Calculated properties

## PmRbTe4 (P4/nbm)
r2SCAN+rVV10 results
electron effective mass m_n* (density of states): 2.3 m_0
effective density of states for electrons at room temperature: 8.7e+19 cm⁻³
energy separation to the next conduction band: 0.20 eV
effective hole mass: 0.40 m_0
m_h* (DOS): 0.88 m_0
VB effective density of states at room temperature: 2.1e+19 cm⁻³

## VTiGaO6 (P42nm)
DFT-r2SCAN results
volume per atom: 10 Å³/atom

## V5In (Cmmm)
DFT-r2SCAN results
vanadium 3d density of states at the Fermi energy per eV per vanadium atom: 0.64
indium 5s density of states at the Fermi energy per eV per indium atom: 0.011
indium 5p density of states at the Fermi energy per eV per indium atom: 0.099

## CdMgS2 (R-3m)
DFT-r2SCAN results
⟨q_Bader⟩(Mg): 1.71 e
⟨q_Bader⟩(Cd): 1.04 e
⟨q_Bader⟩(S): -1.37 e

## BiSeBr (bismuth selenobromide) (Pnma)
r2SCAN+rVV10 results
electron effective mass along [010]: 0.24 m_0
electron effective mass m_e* along the c direction: 0.45 m_0
effective mass of electrons along the crystallographic a axis: 0.59 m_0

## TiLaTe3 (C2/m)
r2SCAN+rVV10 results
magnetic moment on the titanium atom: 0.86 μB

## Co2Na7RbO6 (C2/m)
r2SCAN+U results
principal component of the electric field gradient at the rubidium site: 6.84 ×10²¹ V/m²
asymmetry parameter of the electric field gradient at Rb: 0.21
absolute value of eQV_zz/h at the rubidium nucleus: 22.1 MHz
highest zero-field quadrupole resonance frequency of the Rb nuclei: 11.1 MHz
principal component of the electric field gradient at the cobalt site: 4.55 ×10²¹ V/m²
asymmetry parameter of the electric field gradient at Co: 0.19

## Cr3Mn3Te2O16 (P1)
DFT-HSE06 results
calculated minimum direct energy gap: 1.68 eV